(010) TiNiAl4 surface (space group Amm2, No. 38), d_slab = 3.9 Å by rSCAN (remark: doubtful: it includes the strain energy of another functional's geometry) -> surface formation energy 1.5 J/m^2
(11-20) Cd2SSe surface (space group P3m1, No. 156), d_slab = 8.4 Å by optB86b-vdW (remark: doubtful: it includes the strain energy of another functional's geometry) -> surface formation energy 0.4 J/m^2
(001) Ruddlesden-Popper barium orthostannate surface, d_slab = 6.6 Å by vdW-DF-cx -> surface formation energy 0.7 J/m^2
HfZrC2 (space group R-3m), (10-10) surface, 4.7 Å film by PET-OMAD-S (machine-learned potential) -> surface formation energy 3.9 J/m^2